According to r2SCAN+rVV10//rev-vdW-DF2, SiF₃/Rh(100) (remark: the same calculation in rev-vdW-DF2 missed its lab check) has an E_form (ref. HF(g), SiH₄(g), H₂(g)) of -5.48 eV.